First-principles data

compound	case	method	remark	O 1s binding energy shift in the initial-state approximation, relative to the O mean in the pristine film [eV]	initial-state ΔBE(O 1s) vs. the same atom without the defect [eV]
amorphous Ga-Zn-O with Ga:Zn = 1:2	O atom (bonded to 1 Ga and 3 Zn; 2.54 Å from the defect) at an O vacancy with one H 3.8 Å away (charge -1; as H on metal; the missing O was bonded to 2 Ga and 1 Zn; the metals nearest to the vacant site are Zn at 1.7 Å, Ga at 1.8 Å, Zn at 2.1 Å, Zn at 2.4 Å and Zn at 2.8 Å)	r²SCAN	not checked against measurements; a learned potential made the glass; metals trap two of the electrons, and in HSE06 such forms are almost never as stable as charge +1; without the cell's charged background, about 0.2 eV higher per unit of positive charge; with the core hole its sign may differ	0.61	-0.07
amorphous In-Zn-O with In:Zn = 1:5	O atom (bonded to 2 In and 2 Zn; 3.75 Å from the defect) at interstitial H (charge +1; as a hydroxyl; nearest metals Zn at 2.4 Å, Zn at 2.5 Å, Zn at 2.5 Å, Zn at 2.6 Å and In at 2.7 Å)	r²SCAN	not checked against measurements; a learned potential made the glass; without the cell's charged background, about 0.2 eV higher per unit of positive charge; with the core hole its sign may differ	0.01	-0.03